zinc blende ZnO, applied [110]–[001] shear of +3.38% by PBEsol+U -> total energy per atom referenced to zero strain 2.717 meV/atom, shearing stress (τ) 2.189 GPa
monoclinic ZrSn2S4Se2 in C2/m by PET-OMAD-S (machine-learned potential) (remark: doubtful: it includes the strain energy of another functional's geometry) -> E_f -0.7 eV per atom
orthorhombic AgTa3 in Cmmm, pressurized to 8 GPa by HSE -> isotropic aggregate VS 1.972 km/s, elastic-constant Debye temperature TD 256.7 K
rhombohedral CoGaF6 in R-3 by GGA-PBEsol -> average volume per atom 12 Å³ per atom
trigonal SnReS2Se2 in P-3m1 by rVV10 -> theoretical band gap 0.0 eV
tetragonal PbLa3N2 in I4/mmm by HSE (remark: doubtful: it includes the strain energy of another functional's geometry) -> E_f -1.2 eV per atom
Cr2O3 in Immm, spins 120° spiral by PBEsol+U -> theoretical band gap 1.7 eV; vs experiment: Cr2O3 (R-3c): band gap 3.3 eV (mostly optical)
monoclinic C22Cl14 in C2/m by r2SCAN+D3(BJ) -> theoretical band gap 2.0 eV